Simulation summary

PET-OMat-S (machine-learned potential) gives hexagonal Mg<sub>2</sub>Ag<sub>3</sub>In<sub>3</sub> (space group P-6m2) (remark: without LO-TO splitting) a top zone-centre optical mode of 232 cm⁻¹.